DFT results

| Compound | Symmetry | System | Method | Remark | Result |
|---|---|---|---|---|---|
| polar orthorhombic (Pca21) ZrO2 with Ba on 3.12% of the cation sites and compensating vacancies on 1.56% of the O sites | - | (111) growth plane, -1% biaxial strain, disorder represented by a single quasi-random Zr31BaO63 supercell | DFT-LDA | not checked against measurements | average low-frequency dielectric constant at constant strain 24.3; ε⊥ (static, normal to the film plane, fixed strain) 25.0; ⟨ε∞⟩ 5.48; static dielectric constant for E ∥ a (long axis), clamped cell 21.1; constant-strain static dielectric constant, b-axis component 25.2; static dielectric constant along the polar c axis at fixed strain 26.6 |
| silicon | Fd-3m | interstitial N at the Lomer edge dislocation, Burgers vector 1/2⟨110⟩, line along ⟨110⟩, glide plane (001), core structure: 5/7 ring, one defect per 15.4 Å of line | r2SCAN meta-GGA | the crystal between the cell's cores is strongly sheared | dNN(N) at the dislocation core, q = -1 1.64 Å; Löwdin charge on N at the dislocation core in charge state -1 -0.97 e; distance from the dislocation core center to the most stable site, q = -1 2.3 Å; percentage excess in Voronoi volume, in the pristine core, at its preferred site in charge state -1 10.2 % |
| freestanding anatase (I41/amd) TiO2 (112) slab with 6 cation layers | - | after adsorption of 1 NH3 per 29 Å² on each of the two surfaces | one-shot HSE06 on r2SCAN+rVV10 orbitals and geometries | not checked against measurements; sensitive to the arrangement of H | ionisation energy change ΔIE from the bare film (bulk band-edge reference, two-face average) -1.91 eV |
| reaction TiCl4(g) + 2 SiHCl3(g) + 4 H2(g) → TiSi2(s) + 10 HCl(g) | - | - | rev-vdW-DF2 | this method missed its lab check, putting depositions too far uphill | electronic reaction energy ΔEr 7.56 eV; Gibbs free energy change at 200 °C for gaseous reactants and products each at 1 bar 5.54 eV; Gibbs free energy change at 300 °C for gaseous reactants and products each at 1 bar 5.13 eV; Gibbs free energy change at 400 °C for gaseous reactants and products each at 1 bar 4.71 eV |
| NiAl3 | Pnma | Ni vacancy (VNi) | r2SCAN + dilute-defect thermodynamics | this method missed its lab check on diffusion in compounds | apparent activation energy of defect formation at 300 °C in the perfectly stoichiometric compound 1.12 eV; E_f^eff (300 °C, 0.2 at.% excess Al) 0.00 eV; E_f^eff (300 °C, 0.2 at.% excess Ni) 1.96 eV |
| low-density a-InGaZnO4 (ρ = 5.53 g/cm³) | - | O atom (bonded to 1 In, 1 Ga and 1 Zn; 3.73 Å from the defect) at an O vacancy holding one H (charge +1; as H on metal; the missing O was bonded to 3 In and 1 Ga; nearest metals Ga at 1.9 Å, In at 2.3 Å, In at 2.4 Å, In at 2.5 Å and In at 3.0 Å) | LAK on r2SCAN geometries | such values missed their lab check; a learned potential made the glass | ¹⁷O quadrupole coupling constant (C_Q) 5.12 MHz |
| 4H-silicon carbide | P63mc | Au interstitial defect (Au_{i}) | HSE06 hybrid DFT | - | shortest Au–C bond length, q = +1 1.95 Å; shortest Au–C bond length, q = -1 2.05 Å |
| single Sb adatom on a free-standing h-BN monolayer containing a single B vacancy | - | adatom binding site, substrate supercell of 71 atoms | HSE06+rVV10 on r2SCAN+rVV10 geometries | - | HOMO energy referenced to vacuum at the atom-bearing face -6.38 eV; ε_LUMO relative to E_vac on the atom's side -1.30 eV |
| gas-phase dissociative ionization e⁻ + La(OMe)3 → La(OMe)2 + OCH3⁺ (rearranged) + 2 e⁻ | - | - | PBE0-D3(BJ)//ωB97X-D3(BJ) | not checked against measurements | Eth (thermochemical, 0 K) 11.75 eV |
| GeCl4 adsorbed on bare NiAl(110) | - | coverage 1.08 per nm², reacted: split into GeCl3 (on Al and Ni) and Cl (on Al and Ni), 1 Ge-Cl bond opened | r2SCAN+rVV10 | this method missed its lab check; other products may be lower | reactive chemisorption energy, gas-phase reference (negative = exothermic) -2.49 eV |
| amorphous Ga2O3 (a-Ga2O3) | - | Ga atom (neighbours O at 1.89, 1.92 and 1.97 Å; H at 1.55 Å; nearest metal Ga at 3.12 Å; 1.55 Å from the defect) at interstitial H (charge -1; as H on metal; nearest metals Ga at 1.6 Å, Ga at 2.4 Å, Ga at 2.6 Å, Ga at 2.9 Å and Ga at 2.9 Å) | HSE06 ΔSCF on r2SCAN geometries | not checked against measurements; a learned potential made the glass; the structure isn't a minimum in HSE06; usually not the lowest form at this charge; without the cell's charged background, about 0.2 eV higher per unit of positive charge | gallium 2p core-level binding energy minus its mean value in the film without defects -0.34 eV |
| adsorbed TaBr5 on hydroxylated alpha-Al2O3(0001), 15.3 bridging OH/nm² | - | coverage 0.73 per nm², reacted: TaOHBr5 (with OH from the surface, unbound) | RPBE-D3//r2SCAN+rVV10 | not checked against measurements; other products may be lower | reactive chemisorption energy, gas-phase reference (negative = exothermic) -1.34 eV |